Compound, Space group, measured, Functional, Remark, Enthalpy of formation [eV/atom]
SrZrO3, C2/c, SrZrO3 (Pnma): formation enthalpy -1767.3 kJ/mol (298 K), rVV10, doubtful: it includes the strain energy of another functional's geometry, -3.42
SrCa2Zn2, I4/mmm, -, DFT (LDA), doubtful: it includes the strain energy of another functional's geometry, -0.07
Ti4NiGaN2, P-6m2, -, PET-OMat-S (machine-learned potential), -, -1.13
Y4Cu4O4SeS3, I4mm, -, hybrid DFT (HSE06), -, -2.20
Hf7NbIn4, Cm, -, DFT (PBEsol), doubtful: it relaxed to a cell whose proportions differ from the given one's by over 8%, -0.17
Zn3Ta2O8, C2/c, -, DFT (LDA), doubtful: it includes the strain energy of another functional's geometry, -2.58
ordered AlAs0.6P0.2Sb0.2, Cm, -, DFT (LDA), doubtful: it includes the strain energy of another functional's geometry, -0.41
VRh3, P6_3/mmc, -, hybrid DFT (HSE06), doubtful: it includes the strain energy of another functional's geometry, -0.49
Cu4In2SnBi, Pmm2, -, DFT (r2SCAN), -, 0.02
AlGa3Ge2O10, Cm, -, DFT (PBEsol), -, -2.04
Li2H6PtO6, P-3, -, MACE-MPA-0+D3(BJ) (machine-learned potential), -, -1.33
Mg2SeI2, R-3m, -, rMS-RPBEl, doubtful: it includes the strain energy of another functional's geometry, -1.10
Rb2BaCd2S4, C2/m, -, hybrid DFT (HSE06), -, -1.26
KTlCl2, R3m, -, mBEEF, doubtful: it includes the strain energy of another functional's geometry, -1.70
ordered Y2GaSn0.5Ge1.5, Cm, -, DFT (r2SCAN), -, -0.77
ordered Hf0.5Zr0.5Sb0.5As0.5, P-6m2, -, r2SCAN+SOC, doubtful: it includes the strain energy of another functional's geometry, -1.04
SrPtZn, P-6m2, -, DFT (PBEsol), -, -0.64
In2Ga2PSb3, Amm2, -, DFT (PBEsol), -, -0.08
Mg4Zn3O7, Imm2, -, DFT (r2SCAN), -, -2.36
Cd8O2SeS5, Pm, -, DFT (PBEsol), -, -0.70
AlInGa10P8As4, Cm, -, SOGGA, doubtful: it includes the strain energy of another functional's geometry, -0.32
LaTiNi2Ge2, P-3m1, -, SevenNet-l3i5 (machine-learned potential), -, -0.79
Zr3Ir2RhAl3, P-62m, -, r2SCAN+SOC, doubtful: it includes the strain energy of another functional's geometry, -0.99
VWMoRu, F-43m, -, DFT (LDA), doubtful: it includes the strain energy of another functional's geometry, -0.03
In2GaAlTe4, I-42m, -, hybrid DFT (HSE06), -, -0.43
Pt3Se4Te2, Cm, -, rVV10, -, -0.34
AgSnInSe3, Cmcm, -, hybrid DFT (HSE06), -, -0.42
BaMnCoP2, I-4m2, -, DFT (PBEsol), -, -0.93
Zr3VS8, R-3m, -, rVV10, -, -1.46
Ta2CrMo2Fe, C2/m, -, SevenNet-0 (machine-learned potential), -, -0.15
ScPtAu, I4mm, -, hybrid DFT (HSE06), -, -1.02
HfRu2Ge, Fm-3m, -, hybrid DFT (HSE06), doubtful: it includes the strain energy of another functional's geometry, -0.90